Formula & Space group & System & Theory & Remark & Result \\
\hline
Hf2Ru & P4/mmm, tetragonal & - & TASK & - & density of states within about 0.4 eV of the Fermi level 0.610 states/eV per atom \\
CoPdPt6Si2Ge2 & Pm & 1 + 1 superlattice & MS-PBEl & - & density of states within about 0.4 eV of the Fermi level 0.316 states/eV per atom \\
ScRh2NiB & P4/mmm, tetragonal & - & GGA-PBEsol & doubtful: the average over energy may be far from the value at the Fermi level itself, and can even change the other way & density of states within about 0.4 eV of the Fermi level 0.168 states/eV per atom \\
LaCeCu2Si2 & P-6m2 & 2 + 2 superlattice & r²SCAN & - & density of states within about 0.4 eV of the Fermi level 1.482 states/eV per atom; spin polarisation near the Fermi level 56.82 %; largest spin moment on one atom 0.513 μB \\
Sc4As2BiSb & R-3m, rhombohedral & 2/2 SL & r²SCAN & - & density of states within about 0.4 eV of the Fermi level 0.196 states/eV per atom \\
Ta2AsP & Imm2, orthorhombic & 1/1 SL & r²SCAN & - & density of states within about 0.4 eV of the Fermi level 0.178 states/eV per atom \\
OsRuAl4 & Pmc21 & 1 + 1 superlattice & GGA-PBEsol & - & density of states within about 0.4 eV of the Fermi level 0.387 states/eV per atom; shear modulus (Hill average) 86.68 GPa; Young's modulus (Hill average) 224.5 GPa; highest zone-centre vibration of the computed cell 435.4 cm⁻¹; Poisson's ratio (Hill average) 0.295; longitudinal speed of sound in a polycrystal 6.116 km/s \\
Zn2InGaP2O2 & Pm, monoclinic & 1/1 SL & BEEF-vdW & - & density of states within about 0.4 eV of the Fermi level 0.100 states/eV per atom \\
Ca2HfTiSb4 & P2/m, monoclinic & 1/1 SL & GGA-PBEsol & - & density of states within about 0.4 eV of the Fermi level 0.393 states/eV per atom \\
MoW & P4/nmm, tetragonal & 2/2 SL & GGA-PBEsol & - & density of states within about 0.4 eV of the Fermi level 0.586 states/eV per atom; shear modulus (Hill average) 140.1 GPa; Young's modulus (Hill average) 364.0 GPa; Poisson's ratio (Hill average) 0.299; longitudinal speed of sound in a polycrystal 5.713 km/s; transverse speed of sound in a polycrystal 3.058 km/s \\
Li2Au2Ni & Pmmn, orthorhombic & 2/2 SL & BEEF-vdW & doubtful: the average over energy may be far from the value at the Fermi level itself, and can even change the other way & density of states within about 0.4 eV of the Fermi level 0.618 states/eV per atom \\
AgCuAuI2Br2 & C2 & 1 + 1 superlattice & GFN1-xTB (tight binding) & doubtful: it relaxed to a cell whose proportions differ from the given one's by over 8% & density of states within about 0.4 eV of the Fermi level 1.480 states/eV per atom \\